r2SCAN+rVV10 predicts that the reaction Ru(tmm)(CO)3 → Ru(tmm)(CO)2* + CO* (Ru(tmm)(CO)3 = tricarbonyl(trimethylenemethane)ruthenium) at a full inhibitor layer of butyl(dimethylamino)dimethylsilane (bound by SiMe2(nBu)(NMe2) → SiC8H20N* + ½ H2; 1.9 per nm²) on clean Ru(0001) (1.57 nm² cell) (remark: the inhibitors move aside, over an unknown barrier) has a shorter reacting Ru-C distance at the transition state of 1.88 Å, a longer active Ru-C distance in the transition state of 2.67 Å and a distance between the two reacting ruthenium atoms at the transition state of 2.68 Å.